DFT results

Formula; Case; Method; Remark; Energy barrier for polarization reversal [meV per formula unit]
polar orthorhombic (Pca21) HfO2 with Lu on 3.12% of the cation sites and Ta on 3.12% of the cation sites; stress-free, one quasi-random Hf30LuTaO64 cell, uniform polarization reversal with the polar and spacer layers swapping roles; r2SCAN+rVV10; "not checked against measurements; another path to the same state is lower"; 87.3
Pca2₁ HfO2 with Ce on 12.5% of cation sites, the dopants filling neighbouring cation planes one after another along a; stress: 0, cell: Hf28Ce4O64, polarization reversal path: lowest found without constraints, formula units switched: 32; DFT-PBEsol; not checked against measurements; 55.2